Simulation summary

| compound | symmetry | functional | RPA relative energy of the rock-salt structure [meV atom⁻¹] |
|---|---|---|---|
| wurtzite InP | P63mc | the RPA on a second structure type (on r2SCAN's orbitals) | 244 |
| wurtzite LaN | - | the RPA on a second structure type (on r2SCAN's orbitals) | -58 |
| beta-MnS | - | the RPA on a second structure type (on r2SCAN's orbitals) | -19 |